Calculated properties

Compound; Symmetry; Functional; Magnitude of the Ni quadrupole coupling constant [MHz]; Highest nuclear quadrupole resonance frequency of nickel [MHz]
Co2Ni2Pt3; C2/m, monoclinic; r²SCAN; 4.37; 2.28